DFT results

## Cl diffusion along the Σ11 (113)[1-10] symmetric tilt grain boundary in bcc Mo
r2SCAN meta-GGA results
remark: this method missed its lab check
ΔE for moving the solute from its most stable bulk Mo site to the segregation site (negative = downhill): -2.59 eV